Computed values

gaseous MoCl5(thf)⁺, singlet, cation of: pentachloro(tetrahydrofuran)molybdenum / ωB97M-V//ωB97X-D3(BJ) / electronic energy of the triplet relative to the singlet 0.49 eV
gaseous CoCp(CO)(SMe2), name: carbonyl(cyclopentadienyl)(dimethyl sulfide)cobalt / r2SCAN-D4//ωB97X-D3(BJ) (remark: a ground state's spin is unsure) / electronic energy of the triplet relative to the singlet 0.58 eV